Simulation summary

RPBE + dilute-defect thermodynamics run on rhombohedral CaSi2 (calcium silicide) (R-3m, #166), Si-rich by 0.2 at.% (remark: the same calculation in r2SCAN missed its lab check on diffusion in compounds; a lower path may exist) finished: effective activation energy at 300 °C of diffusion by the Ca vacancy, formation plus migration (along c) = 4.75 eV, effective activation energy at 300 °C of diffusion by the Si vacancy, formation plus migration (along c) = 5.77 eV, effective activation energy at 300 °C of diffusion by the divacancy, formation plus migration (along c) = 4.08 eV, effective activation energy at 300 °C of diffusion by the Ca interstitial, formation plus migration (along c) = 6.90 eV